Q: What does PBE give for Bi₂GaO₆Sc (R3, rhombohedral)?
A: The volume is 13.4 Å³/atom.

Task: estimate the GFN1-xTB (tight binding) result for Ti4TaC5 (R-3m) (remark: without LO-TO splitting).
Answer: maximum zone-center phonon frequency (no LO-TO splitting) 659 cm⁻¹

Q: What does HSE03+SOC give for 3R-CuInO₂?
A: The calculated bandgap energy is 1.46 eV.

Task: estimate the GW (G0W0 from PBE) result for ordered In₀.₇₅Ga₀.₂₅S (P3m1, trigonal).
Answer: calculated bandgap energy 1.52 eV

Task: estimate the PBE result for ordered Ge₀.₃₇₅Si₀.₆₂₅ (P3m1, trigonal).
Answer: volume 21.7 Å³/atom

Task: estimate the PBE result for NiPtRu₂ (P3m1, trigonal).
Answer: unit-cell parameter a 2.724 Å, lattice parameter c 8.518 Å, D_calc 13.83 g/cm^3 and average nearest-neighbor distance 2.589 Å

Q: What does PBE give for CaLaO₆Sn₂ (R32, rhombohedral)?
A: The formation energy is -2.23 eV per atom.

Q: What does AM05 give for Cu₃Ir (Cmmm, orthorhombic)?
A: The N(E) within ~0.2 eV of EF is 0.558 states/eV per atom and the ⟨vF⟩ is 5.071 10⁵ m/s.

Task: estimate the PBEsol result for CSiO4 (F-43m).
Answer: electron effective mass m* 0.64 m_e

Q: What does PBE give for ordered Hf₀.₂Zr₀.₈N (R3̄m, rhombohedral) (under uniaxial strain of +1.5% in the [0001] direction)?
A: The N(E) within ~0.2 eV of EF is 0.347 states/eV per atom and the uniaxial stress (tension positive) is 4.562 GPa.

Q: What does PBEsol give for LaLiO₈W₂ (I4̄, tetragonal)?
A: The unit-cell parameter a is 5.297 Å, the lattice parameter c is 11.26 Å, the D_calc is 6.745 g/cm^3, the average nearest-neighbor distance is 1.907 Å, the smallest first-neighbour distance of tungsten is 1.799 Å and the largest W–ligand distance in the first coordination shell is 1.804 Å.

Q: What does r2SCAN give for LiTl2NiF6 (Fm-3m)?
A: The magnetic moment is 0.00 μ_B/atom.

Q: What does GFN1-xTB (tight binding) give for ordered W₀.₅Mo₀.₅S₀.₅Se₁.₅ (P3m1, trigonal) (+1.6% strain along [112̄0], no Poisson relaxation)?
A: The elastic strain energy is 2.305 meV/atom and the uniaxial stress (tension positive) is 2.403 GPa.

Q: What does RPBE give for a two-dimensional (2D) nanosheet of Mo₂S₄Se₂V?
A: The N(E) within ~0.2 eV of EF is 0.453 states/eV per atom.

Q: What does PBE give for HfZrTi2O8 (Pmmm) (-1% biaxial strain in the (001) plane)?
A: The largest O–ligand distance in the first coordination shell is 2.103 Å and the strain perpendicular to the (001) plane is 0.382 %.

Q: What does LDA give for perovskite CdCsF₃ ((111) biaxial strain, ε = +3%)?
A: The calculated lowest direct bandgap is 4.164 eV.

Task: estimate the SevenNet-l3i5 (machine-learned potential) result for B₂FePd₃ (Fmm2, orthorhombic) (remark: not the ground state).
Answer: lowest zone-center optical phonon frequency (negative if imaginary) -163.8 cm⁻¹

Q: What does r2SCAN give for CGeSi₂ (P4̄m2, tetragonal) (under uniaxial strain of -3% in the [100] direction)?
A: The N(E) within ~0.2 eV of EF is 0.157 states/eV per atom and the ⟨vF⟩ is 7.190 10⁵ m/s.

Task: estimate the PBEsol result for AlB₃Cr (Cm, monoclinic) ((001) biaxial strain, ε = -2%).
Answer: largest Al–ligand distance in the first coordination shell 2.511 Å and strain perpendicular to the (001) plane 0.735 %

Q: What does PBE give for AgInO₄Sn (Pmc2₁, orthorhombic)?
A: The N(E) within ~0.4 eV of EF is 0.046 states/eV per atom.

Task: estimate the PBE result for MoS₃SeTa (P3m1, trigonal) (remark: doubtful: it includes the strain energy of another functional's geometry).
Answer: formation energy -0.93 eV per atom

Task: estimate the GFN1-xTB (tight binding) result for Ga2AlAs3 (Imm2) (-0.8% biaxial strain in the (001) plane).
Answer: elastic strain energy 0.791 meV/atom and avg. in-plane stress (+ = tension) -0.694 GPa

Q: What does r²SCAN+D3(BJ) give for ordered Mg₀.₅Zn₀.₅Se (R3m, rhombohedral) (under 0.5 GPa)?
A: The calculated lowest direct bandgap is 2.298 eV.

Task: estimate the LAK result for Pb3SnTi2O9 (P4mm) (remark: doubtful: it relaxed to a cell whose proportions differ from the given one's by over 8%).
Answer: electron effective mass m* 0.56 m_e